First-principles data

compound; symmetry; case; theory; density of states within about 0.4 eV of the Fermi level [states/eV per atom]
Al₃CuNi₃Pt; P4mm, no. 99; Pd atom occupying a Pt lattice site, 1 of 4 replaced; r2SCAN+rVV10; 0.408
IrSn4; C2/m; neutral H interstitial, 30-atom cell; DFT-HSE06; 0.266